Simulation summary

Compound, System, Theory, Remark, Result
defect complex of an oxygen vacancy and an added nitrogen atom near the a-Al2O3/a-InGa3Zn2O8 heterointerface, "z = 2.6 Å into amorphous InGa3Zn2O8, with z = 0 at interface 1", DFT-r2SCAN, one site in one model; includes a wider rearrangement of the stack; a lower structure may be missing; not checked against measurements, "passivation reaction energy (negative if exothermic) exchanging atoms with N2 molecules (Fermi level at mid-gap of amorphous InGa3Zn2O8) 1.69 eV; passivation reaction energy (negative if exothermic) from NH3, releasing 3/2 H2 (Fermi level at mid-gap of amorphous InGa3Zn2O8) 2.68 eV"
oxygen-vacancy–nitrogen complex near the amorphous SiO2/amorphous InGaZnO4 interface (model no. 2), "z = 1.8 Å into amorphous SiO2, with z = 0 at interface 2", HISS, one site in one model; not checked against measurements, "passivation reaction energy (negative if exothermic) exchanging atoms with N2 molecules (Fermi level at mid-gap of amorphous InGaZnO4) 3.48 eV; passivation reaction energy (negative if exothermic) from NH3, releasing 3/2 H2 (Fermi level at mid-gap of amorphous InGaZnO4) 4.71 eV"
O vacancy with added N near the interface of amorphous HfO2 on monolayer WSe2, "z = 2.0 Å into amorphous HfO2, with z = 0 at interface 1", HISS, one site in one model; the defect moves or rebonds away from this site; includes a wider rearrangement of the stack; a lower structure may be missing; not checked against measurements, "passivation reaction energy (negative if exothermic) exchanging atoms with N2 molecules (Fermi level at mid-gap of monolayer WSe2) -0.42 eV; passivation reaction energy (negative if exothermic) from NH3, releasing 3/2 H2 (Fermi level at mid-gap of monolayer WSe2) 0.80 eV"
defect complex of an oxygen vacancy and an added nitrogen atom near the a-Al2O3/a-InGaZn4O7 heterointerface, "z = 5.2 Å into amorphous Al2O3, with z = 0 at interface 1", DFT-HSE06, one site in one model; a nearby site is lower; a lower state of another sort isn't counted; includes a wider rearrangement of the stack; a lower structure may be missing; not checked against measurements, "passivation reaction energy (negative if exothermic) exchanging atoms with N2 molecules (Fermi level at mid-gap of amorphous InGaZn4O7) 2.96 eV; passivation reaction energy (negative if exothermic) from NH3, releasing 3/2 H2 (Fermi level at mid-gap of amorphous InGaZn4O7) 4.07 eV"
defect complex of an oxygen vacancy and an added nitrogen atom near the a-Al2O3/a-InGaZnO4 heterointerface, "z = 1.6 Å into amorphous InGaZnO4, with z = 0 at interface 2", HISS, one site in one model; includes a wider rearrangement of the stack; a lower structure may be missing; an unsure charge correction; not checked against measurements, "passivation reaction energy (negative if exothermic) exchanging atoms with N2 molecules (Fermi level at mid-gap of amorphous InGaZnO4) 2.90 eV; passivation reaction energy (negative if exothermic) from NH3, releasing 3/2 H2 (Fermi level at mid-gap of amorphous InGaZnO4) 4.13 eV"
O vacancy with added N near the interface of SiO2 on Si0.5Ge0.5(001) strained to Si, "z = 0.3 Å into Si0.5Ge0.5, with z = 0 at interface 1", HISS, one site in one model; not checked against measurements, "passivation reaction energy (negative if exothermic) exchanging atoms with N2 molecules (Fermi level at mid-gap of Si0.5Ge0.5) -1.35 eV; passivation reaction energy (negative if exothermic) from NH3, releasing 3/2 H2 (Fermi level at mid-gap of Si0.5Ge0.5) -0.13 eV"
defect complex of an oxygen vacancy and an added nitrogen atom near the a-HfO2/a-In2O3 heterointerface, "z = 1.0 Å into amorphous HfO2, with z = 0 at interface 1", DFT-r2SCAN, one site in one model; a lower structure may be missing; includes a wider rearrangement of the stack; not checked against measurements, "passivation reaction energy (negative if exothermic) exchanging atoms with N2 molecules (Fermi level at mid-gap of amorphous In2O3) 1.26 eV; passivation reaction energy (negative if exothermic) from NH3, releasing 3/2 H2 (Fermi level at mid-gap of amorphous In2O3) 2.25 eV"